| Crystal | Space group | Case | Functional | Remark | Specific surface energy [J m⁻²] |
|---|---|---|---|---|---|
| HfCu2In(110) surface | Fm-3m, cubic | 8.9 Å film | DFT-LDA | doubtful: it includes the strain energy of another functional's geometry | 1.79 |
| HfZrAuAg(110) surface | P4mm, tetragonal | 7.3 Å film | DFT (PBEsol) | - | 1.71 |
| Ti3Co2Cu(10-10) surface | P-3m1, trigonal | 3.6 Å film | r2SCAN meta-GGA | doubtful | 2.35 |
| TiIn2(100) surface | Cmmm, orthorhombic | 8.5 Å film | DFT (PBEsol) | - | 1.09 |
| Rh2ZnSn4 | R-3m | (10-11) surface, 11.1 Å film | r2SCAN meta-GGA | - | 0.85 |
| TaSn2(0001) surface | P6_222, hexagonal | 7.4 Å film | r2SCAN+SOC | doubtful: it includes the strain energy of another functional's geometry | 1.30 |
| MgCdSeTe | Cc | (010) surface, 17.6 Å film | r2SCAN meta-GGA | - | 0.36 |
| TiNb2Mo3(010) surface | Amm2, orthorhombic | 9.1 Å film | r2SCAN+D3(BJ) | - | 2.99 |
| LaFeCN(100) surface | P4/nmm, tetragonal | 3.6 Å film | r2SCAN meta-GGA | - | 1.73 |
| Y2PtTe(11-20) surface | R3m, rhombohedral | 12.4 Å film | r2SCAN meta-GGA | - | 1.05 |
| BaCo2Ga5(100) surface | Immm, orthorhombic | 10.1 Å film | N12 | doubtful: it includes the strain energy of another functional's geometry | 1.20 |
| Pt7Au2(0001) surface | P-31m, trigonal | 13.7 Å film | vdW-DF-C09 | doubtful: it includes the strain energy of another functional's geometry | 2.25 |